Simulation summary

- V5MoSi2 (P-4m2): DFT (r2SCAN) (remark: metallic, and in good metals electrons carry most of the heat) ratio of bulk to shear moduli (K/G) 2.16, speed of sound (longitudinal) 7.38 km/s, transverse elastic wave velocity v_t 3.95 km/s, average sound velocity 4.41 km/s, characteristic Debye temperature Θ 557 K, minimum lattice thermal conductivity κ_min 1.5 W/m·K
- orthorhombic ZrNi2Cu intermetallic (#59): DFT (r2SCAN) (remark: metallic, and in good metals electrons carry most of the heat) ratio of bulk to shear moduli (K/G) 3.12, speed of sound (longitudinal) 5.36 km/s, transverse elastic wave velocity v_t 2.54 km/s, average sound velocity 2.86 km/s, characteristic Debye temperature Θ 359 K, minimum lattice thermal conductivity κ_min 1.0 W/m·K
- rhombohedral barium titanium telluride (BaTi4Te8) (#166): r2SCAN+rVV10 (remark: metallic, and in good metals electrons carry most of the heat) ratio of bulk to shear moduli (K/G) 1.74, speed of sound (longitudinal) 3.10 km/s, transverse elastic wave velocity v_t 1.77 km/s, average sound velocity 1.96 km/s, characteristic Debye temperature Θ 182 K, minimum lattice thermal conductivity κ_min 0.36 W/m·K
- monoclinic C2 P1 Se3 Y6 (#12): DFT (r2SCAN) (remark: metallic, and in good metals electrons carry most of the heat) ratio of bulk to shear moduli (K/G) 1.42, speed of sound (longitudinal) 5.87 km/s, transverse elastic wave velocity v_t 3.54 km/s, average sound velocity 3.91 km/s, characteristic Debye temperature Θ 420 K, minimum lattice thermal conductivity κ_min 0.94 W/m·K
- berlinite (AlPO4): DFT (r2SCAN) ratio of bulk to shear moduli (K/G) 0.99, speed of sound (longitudinal) 5.45 km/s, transverse elastic wave velocity v_t 3.57 km/s, average sound velocity 3.92 km/s, characteristic Debye temperature Θ 496 K, minimum lattice thermal conductivity κ_min 1.3 W/m·K [experiment: longitudinal speed of sound 5.29 km/s (α-quartz type, 298 K, Hill average from single-crystal constants, ultrasonic pulse), transverse speed of sound 3.55 km/s (α-quartz type, 298 K, Hill average from single-crystal constants, ultrasonic pulse), Debye temperature 492.5 K (α-quartz type, 298 K, from elastic constants, ultrasonic pulse)]
- hexagonal tungsten molybdenum sulfide (WMoS4) (#187): r2SCAN+rVV10 ratio of bulk to shear moduli (K/G) 1.43, speed of sound (longitudinal) 4.28 km/s, transverse elastic wave velocity v_t 2.57 km/s, average sound velocity 2.85 km/s, characteristic Debye temperature Θ 323 K, minimum lattice thermal conductivity κ_min 0.76 W/m·K
- La2Pd3AuSi4 (P-4m2): DFT (r2SCAN) (remark: metallic, and in good metals electrons carry most of the heat) ratio of bulk to shear moduli (K/G) 2.21, speed of sound (longitudinal) 5.03 km/s, transverse elastic wave velocity v_t 2.67 km/s, average sound velocity 2.99 km/s, characteristic Debye temperature Θ 336 K, minimum lattice thermal conductivity κ_min 0.82 W/m·K
- BaCaCoF6 (P-31c): r2SCAN+U ratio of bulk to shear moduli (K/G) 3.05, speed of sound (longitudinal) 4.74 km/s, transverse elastic wave velocity v_t 2.27 km/s, average sound velocity 2.55 km/s, characteristic Debye temperature Θ 294 K, minimum lattice thermal conductivity κ_min 0.78 W/m·K
- cubic terbium copper antimonide (Tb3Cu3Sb4) (#220): DFT (r2SCAN) ratio of bulk to shear moduli (K/G) 1.49, speed of sound (longitudinal) 4.25 km/s, transverse elastic wave velocity v_t 2.53 km/s, average sound velocity 2.80 km/s, characteristic Debye temperature Θ 298 K, minimum lattice thermal conductivity κ_min 0.66 W/m·K
- orthorhombic Na1 P2 S6 Sc1 (#43): DFT (r2SCAN) ratio of bulk to shear moduli (K/G) 1.84, speed of sound (longitudinal) 3.75 km/s, transverse elastic wave velocity v_t 2.10 km/s, average sound velocity 2.34 km/s, characteristic Debye temperature Θ 237 K, minimum lattice thermal conductivity κ_min 0.51 W/m·K
- monoclinic Ba5Pt2Zn5 intermetallic (#12): DFT (r2SCAN) (remark: metallic, and in good metals electrons carry most of the heat) ratio of bulk to shear moduli (K/G) 2.10, speed of sound (longitudinal) 2.64 km/s, transverse elastic wave velocity v_t 1.43 km/s, average sound velocity 1.59 km/s, characteristic Debye temperature Θ 150 K, minimum lattice thermal conductivity κ_min 0.31 W/m·K
- orthorhombic chromium uranium oxide (CrUO4) (#60): r2SCAN+U ratio of bulk to shear moduli (K/G) 2.64, speed of sound (longitudinal) 6.05 km/s, transverse elastic wave velocity v_t 3.03 km/s, average sound velocity 3.40 km/s, characteristic Debye temperature Θ 440 K, minimum lattice thermal conductivity κ_min 1.3 W/m·K
- tetragonal lanthanum palladium arsenide (LaPd4As2) (#136): DFT (r2SCAN) (remark: metallic, and in good metals electrons carry most of the heat) ratio of bulk to shear moduli (K/G) 3.11, speed of sound (longitudinal) 4.52 km/s, transverse elastic wave velocity v_t 2.15 km/s, average sound velocity 2.42 km/s, characteristic Debye temperature Θ 275 K, minimum lattice thermal conductivity κ_min 0.72 W/m·K
- hexagonal zirconium cobalt silicide (ZrCo6Si6) (#191): DFT (r2SCAN) (remark: metallic, and in good metals electrons carry most of the heat) ratio of bulk to shear moduli (K/G) 1.52, speed of sound (longitudinal) 7.87 km/s, transverse elastic wave velocity v_t 4.66 km/s, average sound velocity 5.16 km/s, characteristic Debye temperature Θ 675 K, minimum lattice thermal conductivity κ_min 1.8 W/m·K
- La8CuAl2 (C2/m): DFT (r2SCAN) (remark: metallic, and in good metals electrons carry most of the heat) ratio of bulk to shear moduli (K/G) 2.45, speed of sound (longitudinal) 3.05 km/s, transverse elastic wave velocity v_t 1.57 km/s, average sound velocity 1.76 km/s, characteristic Debye temperature Θ 167 K, minimum lattice thermal conductivity κ_min 0.35 W/m·K
- orthorhombic BaIn2Ga4 intermetallic (#71): DFT (r2SCAN) (remark: metallic, and in good metals electrons carry most of the heat) ratio of bulk to shear moduli (K/G) 1.50, speed of sound (longitudinal) 3.79 km/s, transverse elastic wave velocity v_t 2.25 km/s, average sound velocity 2.49 km/s, characteristic Debye temperature Θ 256 K, minimum lattice thermal conductivity κ_min 0.55 W/m·K